When La2Pd4Zn5 in Fmmm is calculated with RPBE (remark: −0.34 eV and −0.22 eV on other faces), the RPBE adsorption energy of H is -0.50 eV.
We ran r²SCAN with the RPA's correction on WMo in Cmmm and found that its average E_f of a set of vacancies after RPA correction is 3.73 eV.